First-principles data

1. Mo4Fe4GeSi3 in Pmn21: DFT-r2SCAN heat of formation -0.22 eV atom⁻¹
2. AgCuPdO2 in P2: DFT-r2SCAN heat of formation -0.54 eV atom⁻¹